Calculated properties

| compound | space group | case | method | remark | total magnetic moment per cell [Bohr magnetons] | largest on-site spin moment [Bohr magnetons] |
|---|---|---|---|---|---|---|
| indium scandium aluminum nitride InScAl4N6 | No. 156 | neutral N vacancy (site 5 of 6), supercell size: 36 atoms | DFT (PBEsol) | - | 1 | 0.153 |
| beryllium zinc oxide BeZnO2 | No. 156 | Sb dopant on a Zn site (site 1 of 3), 1/12 substitution | DFT (PBE) | doubtful | 0.117 | 0.015 |
| lanthanum copper indium oxide LaCu2InO4 | No. 2 | Hg dopant on an In site, 1/4 substitution | r2SCAN meta-GGA | - | 1 | 0.201 |
| Ge3Si11 | No. 44 | B dopant on a Si site (site 4 of 11), B doping level: 9.09% | SCAN | doubtful | 0.225 | 0.038 |
| BN | No. 187 | O dopant on a N site (site 1 of 2), 1/18 substitution | rev-vdW-DF2 | doubtful: the moment doesn't fit the electron count, so bands are partly filled on this k-mesh | 0.875 | 0.068 |
| 2H-Te2W | - | neutral W-on-Te antisite defect, 24-atom supercell at +2.4% (0001) epitaxial strain | DFT (PBEsol) | - | 0.003 | 0.001 |
| ZnCr2O4 | Fd-3m | neutral O vacancy, 28-atom cell | DFT (PBE) | not the ground state | 24 | 3.125 |
| lanthanum yttrium oxide La3YO6 | No. 156 | neutral La vacancy (site 1 of 3), supercell size: 30 atoms | DFT (PBE) | - | 2.999 | 0.263 |